- Ga3F8 [C2/c, No. 15]: DD-r2SCANH with spin-orbit coupling calculated E_gap 5.4 eV
- ZnGaPS [Pmn2_1, No. 31]: hybrid DFT (HSE06) calculated E_gap 2.9 eV
- Ra2Ba2O(O2)3 [Cmmm, No. 65]: hybrid DFT (HSE06) calculated E_gap 3.7 eV
- CsNi6Pd9S2 [P-3, No. 147]: DFT (r2SCAN) calculated E_gap 0.0 eV